First-principles data

La2MgZnTe5 [Cmc21], Ca_La center, site 4a at 0 0.11 0, in the growth that favours it most by r2SCAN+rVV10 with HSE06 band edges => midgap formation energy 0.44 eV